- GeOSe (space group No. 14): r2SCAN+rVV10 Pugh's ductility index (B/G) 1.46, longitudinal speed of sound 3.00 km/s, v_t 1.79 km/s, mean sound velocity v_m 1.98 km/s, θ_Debye 212 K, glass limit of κ_lat 0.47 W/m·K
- CaRh2Ga (space group P63/mmc): r2SCAN per-atom electron population of the occupied Rh(4d) states 8.5, mean energy of the filled rhodium 4d states measured from the Fermi level -2.10 eV, per-atom electron population of the occupied Ga(4s) states 1.2, mean energy of the filled gallium 4s states measured from the Fermi level -6.85 eV, per-atom electron population of the occupied Ga(4p) states 2.2, mean energy of the filled gallium 4p states measured from the Fermi level -3.17 eV
- SnPdLaGe (space group No. 63): r2SCAN average net Bader charge per La atom 1.54 e, average net Bader charge per Pd atom -0.84 e, average net Bader charge per Sn atom -0.59 e, average net Bader charge per Ge atom -0.11 e
- SrAuSb (space group P-6m2): r2SCAN+rVV10 DOS at E_F with SOC 0.22 per eV per atom